Calculated properties

Formula, Space group, System, Functional, Remark, Result
antipolar orthorhombic (Pbca) ZrO2 co-doped with 9.38 cat.% Sc and 9.38 cat.% V, -, "zero pressure, one Zr26Sc3V3O64 SQS", r²SCAN+rVV10, -, mean Bader charge on Sc atoms 2.13 e; mean Bader charge on Zr atoms 2.68 e; mean Bader charge on V atoms 2.34 e; mean Bader charge on O atoms -1.30 e
2H-MoS2 (space group P63/mmc) with Sn replacing 4.17% of the Mo atoms (7.7×10²⁰ cm⁻³), -, "bulk, neutral dopants in a periodic supercell, pristine r2SCAN+rVV10 lattice constants, C2v site symmetry, SOC neglected", TASK on r²SCAN+rVV10 geometries, "not checked against measurements; another form is close in energy, and other methods may prefer it; its carriers are neither clearly free nor bound; the valence band edge is ill-defined", "calculated mean height above the valence band edge of the majority-spin impurity band in the forbidden gap 1.03 eV; calculated onset of the in-gap majority-spin impurity band (VBM set to zero) 0.80 eV; calculated upper edge of the majority-spin impurity band in the gap, measured from the valence band maximum 1.12 eV; fractional occupation of the majority-spin impurity band in the band gap 0.0 %; degree of localisation on Sn of the majority-spin impurity band in the gap 0.0 %; contribution from the neighbours of Sn to the impurity band in the band gap (majority spin) 4 %"
reaction H2O* + O* → 2 OH* on Si/Ti-terminated C54-TiSi2(131) (axes a < b < c), -, -, harmonic transition-state theory on optB88-vdW//rev-vdW-DF2, the same calculation in rev-vdW-DF2 missed its lab check on barriers, "log10 of the site-normalized forward rate constant in s⁻¹ at unit coverages, 200 °C 8.2; log10 of the site-normalized forward rate constant in s⁻¹ at unit coverages, 300 °C 8.9; log10 of the site-normalized forward rate constant in s⁻¹ at unit coverages, 400 °C 9.4; log₁₀(k_−1/s⁻¹), reverse step, per site with θ = 1 for each reacting adsorbate, T = 300 °C 6.4"
subsurface interstitial O under the Co/Si-terminated CoSi(100) surface, -, "the most weakly bound atom of an adsorbed layer of 10.3 O atoms/nm² (8 per cell), with the others left on the surface, most stable site up to 2.15 Å deep", rev-vdW-DF2, -, O height above the topmost atoms of the clean surface -0.40 Å; shortest O–Si distance 1.74 Å; shortest O–Co distance 1.93 Å; nearest-neighbor O–O distance between this atom and the rest of the layer 2.33 Å; Bader net atomic charge Q(O) -1.46 e
Si2N2O, -, "recoiling N atom, sinoite structure, axes c < b < a, bonded to 3 Si, 200-atom cell at 0 K, kicked about 3° off [010], 26° from pointing at a bonded neighbour, on a line that passes 0.6 Å from the N atom 2.8 Å ahead", r²SCAN molecular dynamics, -, max. PKA displacement (E_PKA = 11.9 eV) 0.98 Å; max. PKA displacement (E_PKA = 14.3 eV) 1.13 Å; max. PKA displacement (E_PKA = 17.2 eV) 1.36 Å; max. PKA displacement (E_PKA = 20.6 eV) 1.69 Å; max. PKA displacement (E_PKA = 24.8 eV) 2.21 Å; max. PKA displacement (E_PKA = 27.1 eV) 2.85 Å
amorphous phase of LaAlO3, -, "reaction La-O + HCl → La-Cl + H-O of one molecule with one La-O bond, one La–O bond (2.5 Å, chosen for a low saddle-point energy), La under attack 6-fold coordinated by O, leaving O shared by 1 Al and 3 La at 91°, 111° and 141° to the bond", rev-vdW-DF2 on r²SCAN+rVV10 geometries, the same calculation in r2SCAN+rVV10 missed its lab check on reaction energies; a learned potential made the glass; other bonds change too; the search is unsure in glasses with a metal; the molecule falls apart with no barrier, reaction energy relative to the gas-phase molecule and the pristine glass (negative = exothermic) -0.86 eV
gaseous Sn(vinyl)4, -, name: tetravinyltin, G0W0@ωB97X-D3(BJ)//ωB97X-D3(BJ), not checked against measurements, "ionization energy of occupied level 2, counted from the highest, degenerate levels grouped 10.2 eV; ionization energy of occupied level 3, counted from the highest, degenerate levels grouped 10.6 eV; ionization energy of occupied level 4, counted from the highest, degenerate levels grouped 10.8 eV; ionization energy of occupied level 5, counted from the highest, degenerate levels grouped 13.1 eV; ionization energy of occupied level 6, counted from the highest, degenerate levels grouped 13.9 eV; ionization energy of occupied level 7, counted from the highest, degenerate levels grouped 14.7 eV"
"one HF molecule on free-standing monolayer h-BN with a 13-atom hole of the three rings about one B, singly H-terminated at all 9 rim atoms", -, in the van der Waals well, r²SCAN+rVV10, -, maximum atomic displacement Δr_max within the membrane 0.32 Å; total m_spin 0.00 μ_B
H2O* + F* → HF* + OH* on Ru(0001) predosed to 11.8 F per nm², -, lateral cell area: 1.02 nm², RPBE//rev-vdW-DF2, it binds differently on the clean surface, "coverage-induced shift of the transition-state energy from its clean-surface value, both relative to the gas phase 1.16 eV"
α-cristobalite SiO2(101) surface with 4.9 single silanol groups per nm², -, "band of the symmetric Si-C stretch of CH3 bonded to Si (mixed with the symmetric Si-O stretch of O bonded to two Si; one mode per cell) at the reacting site before the step O-SiMe3* + HfCl4 → O-HfCl3* + SiMe3Cl (earlier: SiMe3(NMe2) binds at O-H and loses NMe2 as HNMe2), A_cell = 1.6 nm²", rev-vdW-DF2, "such values missed their lab check in r2SCAN+rVV10; less sure, as it couples to atoms that were held", harmonic vibrational frequency 579 cm⁻¹
amorphous In-Ga-Zn oxide (In:Ga:Zn = 3:1:1), -, "In atom (bonded to 6 O at 2.10 to 2.31 Å), defect-free, quenched sample 8", r²SCAN with semicore states, "such values missed their lab check, which had only other elements; a learned potential made the glass", ¹¹⁵In C_Q -264 MHz
amorphous In-Ga-O with In:Ga = 2:1, -, "O atom (bonded to 2 In and 2 Ga; 2.65 Å from the defect) at interstitial H (charge -1; as H on metal; nearest metals In at 1.8 Å, Ga at 2.5 Å, Ga at 2.8 Å, Ga at 2.9 Å and Ga at 3.0 Å)", DFT-r2SCAN, such values missed their lab check; a learned potential made the glass; usually not the lowest form at this charge; includes a lasting rearrangement of the glass, ¹⁷O quadrupolar coupling constant C_Q -3.79 MHz; EFG asymmetry parameter η 0.23
elementary step Mo(PF3)6* → Mo(PF3)5* + PF3* on Mo(110) in the presence of 1.7 preadsorbed PF3 per nm², -, lateral cell area: 1.75 nm², r²SCAN+rVV10//rev-vdW-DF2, "the same calculation in rev-vdW-DF2 missed its lab check on clean surfaces' barriers; a lower path, on which other bonds change too, may exist; only an estimate, as no saddle converged", E_a from the adsorbed reactant 1.14 eV; saddle-point energy with respect to the gaseous reactant 0.32 eV
reaction Ni(CH3CH(CH2)CH3)(tmeda)Cl* → Ni(CH3C(CH2)CH3)(tmeda)Cl* + H* on Al-terminated Ni2Al3(10-11), -, tmeda: tetramethylethylenediamine, optB88-vdW//rev-vdW-DF2, the same calculation in rev-vdW-DF2 missed its lab check; further bonds break past the saddle, E_a from the adsorbed reactant 0.79 eV
SiO2/Ge(001) interface with a nearby oxygen vacancy, -, "0.5 Å into the amorphous SiO2 from interface 1, total charge 0, reaction: Si-Ge + H2 → Si-H + H-Ge", r²SCAN+rVV10, one path at one site in one model; an end point may not be fully relaxed; may include a change elsewhere in the stack; not checked against measurements, E_FS relative to neutral site + H2(g) 0.17 eV
"CO adsorbed on GaN(10-10), with one F on each top Ga and one H on each top N", -, "coverage 1.01 per nm², intact", r²SCAN+rVV10, -, closest nonbonded contact between adsorbate C and surface Ga 3.57 Å; largest-magnitude change in C-O bond length on adsorption (signed) -0.003 Å
anatase titania, No. 141, "defect pair of N on the O site and N on the O site, charge +1, spin 1/2, about Cs symmetry, nucleus: Ti with 4 O at 1.88 to 1.93 Å and 2 N at 1.93 to 2.09 Å, 2.09 Å from the atom with the most spin", DD-PBE0 on HSE06 geometries, not checked against measurements; this charge is never the stable one, ⁴⁷Ti QCC 37.6 MHz
"Ir(111), with a quarter layer of O in fcc hollows (2×2)", -, "Al atom (bonded to C and 2 Cl, and to O of the surface) of intact adsorbed AlMeCl2, coverage 0.98 per nm²", RPBE ΔSCF on r²SCAN+rVV10 geometries, "its lab check passed, but had no case like this; its calibration, in a metal, may not carry over; at best metastable, as a reacted form is lower", "E_B(Al 2p3/2) (E_F = 0, calibrated to one experimental line) 73.43 eV"
Co(CO)3(NO)* → Co(CO)2(NO)* + CO* on CoSi2(111) with Si termination and a N(CH3)2 precoverage of 2.7 per nm², -, lateral cell area: 1.12 nm², harmonic transition-state theory on RPBE//rev-vdW-DF2, "any barrier to entering the layer is left out; DFT didn't follow the whole path; may be too fast, as any rise to the separated fragments isn't counted", "log10 of the reactive sticking coefficient at 300 °C, neglecting site blocking by the layer -23.4"
W, Im-3m, "ordered alloy with Au on 1 of 16 W sites, neutral W15Au cell of symmetry Pm-3m, in tension along [100], other stresses relaxed", DFT-r2SCAN, not checked against measurements; the functionals may not fail in the same way; earlier instabilities weren't tested, "theoretical tensile strength, taken at the first true-stress peak 22.7 GPa; ε_eng at peak tensile stress 16.3 %; Δσ_ideal/σ_ideal(pure host) -29.7 %"
solid Er(C2H12B2N)3(thf) (C2H12B2N has SMILES [BH3-][N+]([BH3-])(C)C), -, "molecular crystal, space group Pca21, 8 formula units per primitive cell, an ordered model of a disordered crystal", r²SCAN-D4//rev-vdW-DF2, the same calculation in rev-vdW-DF2 missed its lab check on differences between like compounds, "static sublimation energy without vibrational contributions 115.5 kJ mol⁻¹; enthalpy of sublimation at 298 K, estimated as the static sublimation energy minus 2RT 110.6 kJ mol⁻¹; van der Waals (D4) contribution to the static-lattice sublimation energy 78.3 kJ mol⁻¹"
Zn2SnO4 (P4122) doped to 1.5×10²¹ cm⁻³ with Ti on the Zn sublattice (6.25% of sites), -, "uncharged dopants in a regular array, each next to 6 oxygen atoms, r2SCAN lattice as before doping, point symmetry 2 at the dopant, SOC ignored", DFT-r2SCAN, the same calculation in HSE06 missed its lab check, calculated doping-induced band gap change between the host-like band edges 0.086 eV
"second intermediate in the aqueous cleavage of the Si-Ge bond of Si(OH)2-Ge on an edge of a ten-atom cage cut from silicon and capped with H, as on a (100) face, with Si elsewhere (a cluster model of SiGe) by OH⁻", -, "3 further explicit waters, etchant at 1 mol/L, associative path; at this point: with the bond broken and a new group on the center", B3LYP-D4/C-PCM, -, Si–Ge distance to the leaving group 4.310 Å
wurtzite aluminium nitride, No. 186, "defect pair of a missing Al atom and S on the N site, total magnetic moment 1 μB for q = -1 and 0 μB for q = -2", DD-r²SCAN, "such barriers missed their lab check, and real ones can be far lower", "height of the crossing point above the initial-state minimum in the configuration coordinate diagram, electron capture at q = -1 2.20 eV; non-radiative electron-capture barrier by Marcus theory, starting from charge state -1 2.21 eV; E_b (Marcus), hole capture, q = -2 1.43 eV"
single Hf adatom at a close-packed step of fcc Co(100), -, -, r²SCAN+rVV10, "the adatom is metastable, as it's lower once it enters or rearranges the surface", "total-energy difference, adatom at the base of the step minus adatom on the terrace -0.970 eV"
"In-Ga-Zn oxide (amorphous, 2:1:3 metal atomic ratio)", -, "O atom (neighbours Ga at 1.91 Å (which has 5 O), Zn at 2.07 Å (4 O), Zn at 2.08 Å (5 O), In at 2.31 Å (6 O), In at 2.43 Å (6 O)), lower-energy rearrangement of defect-free quenched sample 6, with a broadening of 1 eV, photon energies calibrated to the peak measured for ZnO", LAK with a full core hole on r²SCAN geometries, not checked against measurements; a learned potential made the glass, "σ_peak (O K-edge absorption, 1st of 4 peaks) 0.81 Mb; O K-edge XANES peak height (absolute cross section, 2nd of 4 peaks) 0.74 Mb; O K-edge absorption cross section at the 3rd of 4 peaks 0.74 Mb; σ_peak (O K-edge, peak 4 of 4) 0.74 Mb"
the reactant complex of the gas-phase reaction MoH2Cp2 + Si(NH2)(OSiH3)3 → MoH(NHSi(OSiH3)3)Cp2 + H2, -, singlet; second reactant: a molecular model of an amino group on oxide; surface modeled: silicon oxynitride, r²SCAN-D4//ωB97X-D3(BJ), not checked against measurements, relative enthalpy at 298 K (vs. separated reactants) -34.9 kJ mol⁻¹
reaction Si3H8* + Cl* → SiH3SiH2SiH2* + HCl* on Si-terminated PtSi(011) (axes b < a < c) precovered with 6.3 Cl per nm², -, lateral cell area: 1.58 nm², harmonic transition-state theory on rev-vdW-DF2, this method missed its lab check on clean surfaces' barriers, "log₁₀(k_−1/s⁻¹), reverse step, per site with θ = 1 for each reacting adsorbate, T = 300 °C 0.2"
"In-Ga-Zn oxide (amorphous, 5:1:3 metal atomic ratio)", -, "In atom (neighbours O at 2.06, 2.11, 2.24, 2.26 and 2.44 Å; H at 1.86 Å; nearest metal Zn at 3.13 Å; 1.86 Å from the defect) at an O vacancy holding two H (charge +2; as one H on metal and a hydroxyl; the missing O was bonded to 2 In and 2 Zn; nearest metals In at 1.9 Å, Zn at 2.1 Å, Zn at 2.2 Å, In at 2.6 Å and Zn at 3.7 Å)", LAK ΔSCF on r²SCAN geometries, "not checked against measurements; a learned potential made the glass; without the cell's charged background, about 0.2 eV higher per unit of positive charge", ΔBE(In 3d) relative to the In mean in the defect-free film 0.17 eV
V_Si near the nitrided SiO2/4H-SiC interface on the polar faces, -, "1.3 Å into the 4H-SiC from interface 2, the C face, (000-1), of 4H-SiC against nitrided SiO2, at a site bonded to 2 C + 2 N", DFT-r2SCAN, one site in one model; includes a wider rearrangement of the stack; the same calculation in HSE06 missed its lab check, thermodynamic transition level ε(0/-1) relative to the 4H-SiC valence band maximum 1.76 eV; thermodynamic transition level ε(-1/-2) relative to the 4H-SiC valence band maximum 2.59 eV
adsorbed CH3Cl on Hf/N-terminated HfN(100), -, -, RPBE//rev-vdW-DF2, the same calculation in rev-vdW-DF2 missed its lab check, "energy of adsorption (negative = exothermic) 0.01 eV; energy of formation from CH4(g), HCl(g) and H2(g) 0.95 eV"
the gas-phase ligand exchange Ni(CH2CHCH2)2 + GeH4 → NiH(CH2CHCH2) + GeH3CH2CHCH2, -, -, CCSD(T)//ωB97X-D3(BJ), not checked against measurements; a large T1 diagnostic, ΔH of reaction at 298 K 166.2 kJ mol⁻¹